Simulation summary

HSE06 + spin-orbit coupling run on double perovskite Ca2INaO6, holes (remark: The holes are so heavy that they may hop rather than move in bands, which the calculation assumes) finished: thermopower at 600 K for a doping level of 1e+18 cm⁻³ = 850 uV/K, thermopower at 600 K for a doping level of 1e+19 cm⁻³ = 652 uV/K, thermopower at 600 K for a doping level of 1e+20 cm⁻³ = 453 uV/K, thermopower at 600 K for a doping level of 1e+21 cm⁻³ = 251 uV/K
r²SCAN + spin-orbit coupling run on Se2Zr in R-3m, electrons (remark: The undoped crystal's own electrons and holes change the coefficient by 10 μV/K or more up to 10¹⁹ per cm³ at 600 K and up to 10¹⁹ at 900 K, and the second set's often at heavier doping and lower temperature too. Those values hang on the gap, and on giving electrons and holes the same relaxation time. r2SCAN usually makes a gap too narrow. HSE06 gives these bands a gap of 0.71 eV) finished: thermopower at 600 K for a doping level of 1e+18 cm⁻³ = -206 uV/K, thermopower at 600 K for a doping level of 1e+19 cm⁻³ = -409 uV/K, thermopower at 600 K for a doping level of 1e+20 cm⁻³ = -236 uV/K, thermopower at 600 K for a doping level of 1e+21 cm⁻³ = -88 uV/K
r²SCAN + spin-orbit coupling run on AgF4OV in P2_1/c, holes (remark: The holes are so heavy that they may hop rather than move in bands, which the calculation assumes) finished: thermopower at 600 K for a doping level of 1e+18 cm⁻³ = 789 uV/K, thermopower at 600 K for a doping level of 1e+19 cm⁻³ = 590 uV/K, thermopower at 600 K for a doping level of 1e+20 cm⁻³ = 392 uV/K, thermopower at 600 K for a doping level of 1e+21 cm⁻³ = 191 uV/K
HSE06 + spin-orbit coupling run on LaO3Y in P2_1/m, electrons finished: thermopower at 600 K for a doping level of 1e+18 cm⁻³ = -525 uV/K, thermopower at 600 K for a doping level of 1e+19 cm⁻³ = -329 uV/K, thermopower at 600 K for a doping level of 1e+20 cm⁻³ = -148 uV/K, thermopower at 600 K for a doping level of 1e+21 cm⁻³ = -38 uV/K
r²SCAN + spin-orbit coupling run on BiPr in Fm-3m, electrons (remark: The undoped crystal's own electrons and holes change the coefficient by 10 μV/K or more up to 10²¹ per cm³ at 300 K, up to 10²¹ at 600 K and up to 10²¹ at 900 K, and the second set's often at heavier doping and lower temperature too. Those values hang on the overlap, and on giving electrons and holes the same relaxation time. r2SCAN can close a real gap. In the DFT code and without spin-orbit coupling, HSE06 gives these bands no gap) finished: thermopower at 600 K for a doping level of 1e+18 cm⁻³ = -23 uV/K, thermopower at 600 K for a doping level of 1e+19 cm⁻³ = -23 uV/K, thermopower at 600 K for a doping level of 1e+20 cm⁻³ = -24 uV/K, thermopower at 600 K for a doping level of 1e+21 cm⁻³ = -25 uV/K
HSE06 + spin-orbit coupling run on BrLuO in P4/nmm, electrons finished: thermopower at 600 K for a doping level of 1e+18 cm⁻³ = -526 uV/K, thermopower at 600 K for a doping level of 1e+19 cm⁻³ = -330 uV/K, thermopower at 600 K for a doping level of 1e+20 cm⁻³ = -152 uV/K, thermopower at 600 K for a doping level of 1e+21 cm⁻³ = -56 uV/K
HSE06 + spin-orbit coupling run on Ba4S3Se in Cmmm, holes finished: thermopower at 600 K for a doping level of 1e+18 cm⁻³ = 687 uV/K, thermopower at 600 K for a doping level of 1e+19 cm⁻³ = 490 uV/K, thermopower at 600 K for a doping level of 1e+20 cm⁻³ = 300 uV/K, thermopower at 600 K for a doping level of 1e+21 cm⁻³ = 147 uV/K
HSE06 + spin-orbit coupling run on Ca2O7Ta2 in Fd-3m, electrons finished: thermopower at 600 K for a doping level of 1e+18 cm⁻³ = -665 uV/K, thermopower at 600 K for a doping level of 1e+19 cm⁻³ = -468 uV/K, thermopower at 600 K for a doping level of 1e+20 cm⁻³ = -278 uV/K, thermopower at 600 K for a doping level of 1e+21 cm⁻³ = -123 uV/K
HSE06 + spin-orbit coupling run on Hf3SnO8 in P2, holes finished: thermopower at 600 K for a doping level of 1e+18 cm⁻³ = 840 uV/K, thermopower at 600 K for a doping level of 1e+19 cm⁻³ = 642 uV/K, thermopower at 600 K for a doping level of 1e+20 cm⁻³ = 444 uV/K, thermopower at 600 K for a doping level of 1e+21 cm⁻³ = 250 uV/K
r²SCAN + spin-orbit coupling run on F6InScSn in P3m1, electrons finished: thermopower at 600 K for a doping level of 1e+18 cm⁻³ = -655 uV/K, thermopower at 600 K for a doping level of 1e+19 cm⁻³ = -458 uV/K, thermopower at 600 K for a doping level of 1e+20 cm⁻³ = -275 uV/K, thermopower at 600 K for a doping level of 1e+21 cm⁻³ = -137 uV/K
r²SCAN + spin-orbit coupling run on La2MgPdO6 in P21/c, holes finished: thermopower at 600 K for a doping level of 1e+18 cm⁻³ = 779 uV/K, thermopower at 600 K for a doping level of 1e+19 cm⁻³ = 580 uV/K, thermopower at 600 K for a doping level of 1e+20 cm⁻³ = 383 uV/K, thermopower at 600 K for a doping level of 1e+21 cm⁻³ = 192 uV/K
r²SCAN + spin-orbit coupling run on delafossite CuN2Ta in R-3m, holes (remark: The undoped crystal's own electrons and holes change the coefficient by 10 μV/K or more up to 10¹⁸ per cm³ at 600 K and up to 10¹⁹ at 900 K, and the second set's often at heavier doping and lower temperature too. Those values hang on the gap, and on giving electrons and holes the same relaxation time. r2SCAN usually makes a gap too narrow. HSE06 gives these bands a gap of 1.45 eV) finished: thermopower at 600 K for a doping level of 1e+18 cm⁻³ = 508 uV/K, thermopower at 600 K for a doping level of 1e+19 cm⁻³ = 330 uV/K, thermopower at 600 K for a doping level of 1e+20 cm⁻³ = 203 uV/K, thermopower at 600 K for a doping level of 1e+21 cm⁻³ = 142 uV/K
HSE06 + spin-orbit coupling run on MgAl2Si2 in P-3m1, holes finished: thermopower at 600 K for a doping level of 1e+18 cm⁻³ = -29 uV/K, thermopower at 600 K for a doping level of 1e+19 cm⁻³ = -29 uV/K, thermopower at 600 K for a doping level of 1e+20 cm⁻³ = -21 uV/K, thermopower at 600 K for a doping level of 1e+21 cm⁻³ = 38 uV/K
HSE06 + spin-orbit coupling run on HfO6PtSr2 in C2/m, holes finished: thermopower at 600 K for a doping level of 1e+18 cm⁻³ = 800 uV/K, thermopower at 600 K for a doping level of 1e+19 cm⁻³ = 602 uV/K, thermopower at 600 K for a doping level of 1e+20 cm⁻³ = 404 uV/K, thermopower at 600 K for a doping level of 1e+21 cm⁻³ = 207 uV/K
r²SCAN + spin-orbit coupling run on Ca5MgSe6 in C2/m, holes finished: thermopower at 600 K for a doping level of 1e+18 cm⁻³ = 585 uV/K, thermopower at 600 K for a doping level of 1e+19 cm⁻³ = 388 uV/K, thermopower at 600 K for a doping level of 1e+20 cm⁻³ = 200 uV/K, thermopower at 600 K for a doping level of 1e+21 cm⁻³ = 71 uV/K
HSE06 + spin-orbit coupling run on As2CaO8Sn in C2/m, electrons finished: thermopower at 600 K for a doping level of 1e+18 cm⁻³ = -484 uV/K, thermopower at 600 K for a doping level of 1e+19 cm⁻³ = -289 uV/K, thermopower at 600 K for a doping level of 1e+20 cm⁻³ = -118 uV/K
r²SCAN + spin-orbit coupling run on BaMgO7Te2 in Ama2, holes finished: thermopower at 600 K for a doping level of 1e+18 cm⁻³ = 714 uV/K, thermopower at 600 K for a doping level of 1e+19 cm⁻³ = 515 uV/K, thermopower at 600 K for a doping level of 1e+20 cm⁻³ = 317 uV/K, thermopower at 600 K for a doping level of 1e+21 cm⁻³ = 123 uV/K
HSE06 + spin-orbit coupling run on As2Ca2Mg2O in I4/mmm, holes finished: thermopower at 600 K for a doping level of 1e+18 cm⁻³ = 635 uV/K, thermopower at 600 K for a doping level of 1e+19 cm⁻³ = 438 uV/K, thermopower at 600 K for a doping level of 1e+20 cm⁻³ = 251 uV/K, thermopower at 600 K for a doping level of 1e+21 cm⁻³ = 124 uV/K
r²SCAN + spin-orbit coupling run on Cu2In2S6Si in Cc, holes (remark: The undoped crystal's own electrons and holes change the coefficient by 10 μV/K or more up to 10¹⁸ per cm³ at 600 K and up to 10¹⁹ at 900 K, and the second set's often at heavier doping and lower temperature too. Those values, of which some even have their sign reversed, hang on the gap, and on giving electrons and holes the same relaxation time. r2SCAN usually makes a gap too narrow. HSE06 gives these bands a gap of 1.69 eV) finished: thermopower at 600 K for a doping level of 1e+18 cm⁻³ = 706 uV/K, thermopower at 600 K for a doping level of 1e+19 cm⁻³ = 532 uV/K, thermopower at 600 K for a doping level of 1e+20 cm⁻³ = 337 uV/K, thermopower at 600 K for a doping level of 1e+21 cm⁻³ = 158 uV/K
HSE06 + spin-orbit coupling run on Ge2La6MgS14 in P3, electrons finished: thermopower at 600 K for a doping level of 1e+18 cm⁻³ = -613 uV/K, thermopower at 600 K for a doping level of 1e+19 cm⁻³ = -415 uV/K, thermopower at 600 K for a doping level of 1e+20 cm⁻³ = -220 uV/K, thermopower at 600 K for a doping level of 1e+21 cm⁻³ = -56 uV/K
r²SCAN + spin-orbit coupling run on CaLa2O6Pd in P2_1/c, electrons finished: thermopower at 600 K for a doping level of 1e+18 cm⁻³ = -802 uV/K, thermopower at 600 K for a doping level of 1e+19 cm⁻³ = -603 uV/K, thermopower at 600 K for a doping level of 1e+20 cm⁻³ = -406 uV/K, thermopower at 600 K for a doping level of 1e+21 cm⁻³ = -212 uV/K
r²SCAN + spin-orbit coupling run on CaMgSn in Pnma, holes (remark: The undoped crystal's own electrons and holes change the coefficient by 10 μV/K or more up to 10²⁰ per cm³ at 300 K, up to 10²⁰ at 600 K and up to 10²⁰ at 900 K, and the second set's often at heavier doping and lower temperature too. Those values, of which some even have their sign reversed, hang on the overlap, and on giving electrons and holes the same relaxation time. r2SCAN can close a real gap. HSE06 gives these bands no gap) finished: thermopower at 600 K for a doping level of 1e+18 cm⁻³ = -38 uV/K, thermopower at 600 K for a doping level of 1e+19 cm⁻³ = -32 uV/K, thermopower at 600 K for a doping level of 1e+20 cm⁻³ = 31 uV/K, thermopower at 600 K for a doping level of 1e+21 cm⁻³ = 50 uV/K
r²SCAN + spin-orbit coupling run on Ca6FNSn2 in Fm-3m, electrons (remark: The undoped crystal's own electrons and holes change the coefficient by 10 μV/K or more up to 10¹⁸ per cm³ at 600 K and up to 10¹⁹ at 900 K, and the second set's often at heavier doping and lower temperature too. Those values hang on the gap, and on giving electrons and holes the same relaxation time. r2SCAN usually makes a gap too narrow. HSE06 gives these bands a gap of 0.51 eV) finished: thermopower at 600 K for a doping level of 1e+18 cm⁻³ = -157 uV/K, thermopower at 600 K for a doping level of 1e+19 cm⁻³ = -246 uV/K, thermopower at 600 K for a doping level of 1e+20 cm⁻³ = -108 uV/K
r²SCAN + spin-orbit coupling run on Mg6CdZnO8 in P4/mmm, electrons finished: thermopower at 600 K for a doping level of 1e+18 cm⁻³ = -445 uV/K, thermopower at 600 K for a doping level of 1e+19 cm⁻³ = -252 uV/K, thermopower at 600 K for a doping level of 1e+20 cm⁻³ = -92 uV/K
HSE06 + spin-orbit coupling run on β-AgO3V in Cm, holes (remark: The holes are so heavy that they may hop rather than move in bands, which the calculation assumes) finished: thermopower at 600 K for a doping level of 1e+18 cm⁻³ = 792 uV/K, thermopower at 600 K for a doping level of 1e+19 cm⁻³ = 594 uV/K, thermopower at 600 K for a doping level of 1e+20 cm⁻³ = 395 uV/K, thermopower at 600 K for a doping level of 1e+21 cm⁻³ = 192 uV/K
HSE06 + spin-orbit coupling run on FeH8Mg2Na2 in Pbam, electrons finished: thermopower at 600 K for a doping level of 1e+18 cm⁻³ = -660 uV/K, thermopower at 600 K for a doping level of 1e+19 cm⁻³ = -462 uV/K, thermopower at 600 K for a doping level of 1e+20 cm⁻³ = -274 uV/K, thermopower at 600 K for a doping level of 1e+21 cm⁻³ = -114 uV/K
HSE06 + spin-orbit coupling run on Rb3AlO3 in C2/m, electrons finished: thermopower at 600 K for a doping level of 1e+18 cm⁻³ = -464 uV/K, thermopower at 600 K for a doping level of 1e+19 cm⁻³ = -269 uV/K, thermopower at 600 K for a doping level of 1e+20 cm⁻³ = -104 uV/K
r²SCAN + spin-orbit coupling run on Bi2O2S in I4/mmm, electrons (remark: The undoped crystal's own electrons and holes change the coefficient by 10 μV/K or more up to 10¹⁸ per cm³ at 900 K, and the second set's often at heavier doping and lower temperature too. Those values hang on the gap, and on giving electrons and holes the same relaxation time. r2SCAN usually makes a gap too narrow. HSE06 gives these bands a gap of 1.27 eV) finished: thermopower at 600 K for a doping level of 1e+18 cm⁻³ = -405 uV/K, thermopower at 600 K for a doping level of 1e+19 cm⁻³ = -217 uV/K, thermopower at 600 K for a doping level of 1e+20 cm⁻³ = -90 uV/K
r²SCAN + spin-orbit coupling run on FeRuTe4 in P2/m, holes (remark: The undoped crystal's own electrons and holes change the coefficient by 10 μV/K or more up to 10¹⁹ per cm³ at 600 K and up to 10²⁰ at 900 K, and the second set's often at heavier doping and lower temperature too. Those values hang on the gap, and on giving electrons and holes the same relaxation time. r2SCAN usually makes a gap too narrow) finished: thermopower at 600 K for a doping level of 1e+18 cm⁻³ = 226 uV/K, thermopower at 600 K for a doping level of 1e+19 cm⁻³ = 326 uV/K, thermopower at 600 K for a doping level of 1e+20 cm⁻³ = 169 uV/K, thermopower at 600 K for a doping level of 1e+21 cm⁻³ = 72 uV/K
r²SCAN + spin-orbit coupling run on Ba2SrTe3 in P-3m1, holes finished: thermopower at 600 K for a doping level of 1e+18 cm⁻³ = 569 uV/K, thermopower at 600 K for a doping level of 1e+19 cm⁻³ = 372 uV/K, thermopower at 600 K for a doping level of 1e+20 cm⁻³ = 186 uV/K, thermopower at 600 K for a doping level of 1e+21 cm⁻³ = 61 uV/K
HSE06 + spin-orbit coupling run on B3Be2KO7 in C2/c, holes finished: thermopower at 600 K for a doping level of 1e+18 cm⁻³ = 796 uV/K, thermopower at 600 K for a doping level of 1e+19 cm⁻³ = 597 uV/K, thermopower at 600 K for a doping level of 1e+20 cm⁻³ = 400 uV/K, thermopower at 600 K for a doping level of 1e+21 cm⁻³ = 206 uV/K
r²SCAN + spin-orbit coupling run on AlScSe5Sr2 in Cmc2_1, holes finished: thermopower at 600 K for a doping level of 1e+18 cm⁻³ = 608 uV/K, thermopower at 600 K for a doping level of 1e+19 cm⁻³ = 411 uV/K, thermopower at 600 K for a doping level of 1e+20 cm⁻³ = 225 uV/K, thermopower at 600 K for a doping level of 1e+21 cm⁻³ = 79 uV/K